Calculated properties

Be2Ir3Lu (space group P6/mmm); r2SCAN; G 70 GPa; Young's modulus 187 GPa
WCs2O4 (space group C2/m); r²SCAN+rVV10; G 9 GPa; Young's modulus 25 GPa
SnMnCs2Te4 (space group Fddd); r²SCAN+rVV10; G 6 GPa; Young's modulus 16 GPa
InPdCe (space group P-62m); PBE; G 31.4 GPa; Young's modulus 83 GPa
KAuSb (space group P63/mmc); r²SCAN+rVV10; G 15 GPa; Young's modulus 39 GPa
LuZrCN (space group P4/mmm); r2SCAN; G 167 GPa; Young's modulus 394 GPa
RhPd2Zn3 (space group P4/mmm), no spin; r2SCAN; G 60 GPa; Young's modulus 161 GPa
NiAs-type BiNi; r2SCAN; G 42 GPa; Young's modulus 110 GPa
EuB2O4 (space group C2/c); r2SCAN; G 36 GPa; Young's modulus 94 GPa
InAuTe2 (space group I-42m); r²SCAN+rVV10; G 8.9 GPa; Young's modulus 23.7 GPa
Sc6Y2O3 (space group I4/mmm); r2SCAN; G 40 GPa; Young's modulus 102 GPa
Al2Si2O7 (space group P-31m); r2SCAN; G 93 GPa; Young's modulus 238 GPa
Ga2Pt4GdCs (space group P-6m2); r2SCAN; G 22 GPa; Young's modulus 58 GPa
Sn2VNb5 (space group P-4m2); PBE; G 25 GPa; Young's modulus 72 GPa
ReWTa2B6 (space group Amm2); PBE; G 178 GPa; Young's modulus 449 GPa
half-Heusler TiFeTe; r²SCAN+rVV10; G 85 GPa; Young's modulus 217 GPa